Crystal & Space group & System & Theory & Result \\
\hline
monoclinic SeS & C2, No. 5 & - & HSE06+D3(BJ) & calculated lowest direct band-gap energy E_dir 2.514 eV \\
orthorhombic In₂GeS & Pmn2₁, No. 31 & - & r2SCAN & volumetric mass density 4.963 g/cm3; average nearest-neighbor distance 2.596 Å \\
LT-TiPtGe & - & strained +3.6% in shear between [001] and [110] & optB88-vdW & hole conductivity effective mass (directional harmonic mean) 0.647 m0; strain energy 5.551 meV per atom; shearing stress (τ) 2.733 GPa \\
orthorhombic LaCo & Cmcm, No. 63 & - & r2SCAN & cell volume per atom 22.9 A^3/atom \\
rhombohedral Ge₇S₂SeTe₄ & R3m, No. 160 & (0001) plane strained biaxially by +1.6% & r2SCAN & perpendicular strain ε⊥ along the (0001) normal -1.968 % \\
hexagonal Xe & P6₃/mmc, No. 194 & - & LDA & cell volume per atom 49.3 A^3/atom \\
cubic Zn₃CuSe₄ & P4̄3m, No. 215 & - & r2SCAN & cell volume per atom 22.0 A^3/atom \\
triclinic C₂₀H₁₄F₄O₄ & P1̄, No. 2 & pressure: 2 GPa & DD-r2SCANH & calculated lowest direct band-gap energy E_dir 4.713 eV \\